First-principles data

Formula; Space group; System; Theory; Remark; Electron effective mass [m_0]
LaLuO₆Sc₂; P-3m1; +1% (0001) biaxial strain, out-of-plane dimension fixed; DFT (PBE); -; 0.99
Cd₃Pb₂S₄Se; Imm2; +1.5% (001) biaxial strain, out-of-plane dimension fixed; rev-vdW-DF2; doubtful; 0.30